Calculated properties

At the r²SCAN level, Ag4(SO4)Te [P213] shows an Ag 4d electron count per atom (filled states) of 9.9, an occupied Ag 4d band centre relative to the VBM of -2.85 eV, a Te 5s electron count per atom (filled states) of 1.8, an occupied Te 5s band centre relative to the VBM of -10.87 eV, a Te 5p electron count per atom (filled states) of 4.6 and an occupied Te 5p band centre relative to the VBM of -2.16 eV.